At the HSE06 hybrid DFT level, MoW4Ta2 in R-3m (uniaxial [0001] strain of +1.6%) shows a calculated VBM–CBM gap of 0.00 eV.
At the GGA-PBEsol level, PtNiTi2Ge2 in P-4m2 shows a calculated VBM–CBM gap of 0.34 eV.
At the LDA (VWN) level, Mg5ZnTe6 in P-31m (+2% uniaxial strain along [0001]) shows a calculated VBM–CBM gap of 0.00 eV.
At the B1WC level, Ga2In2YN5 in Imm2 (keeping the ScIn2Ga2N5 lattice) shows a calculated VBM–CBM gap of 1.63 eV.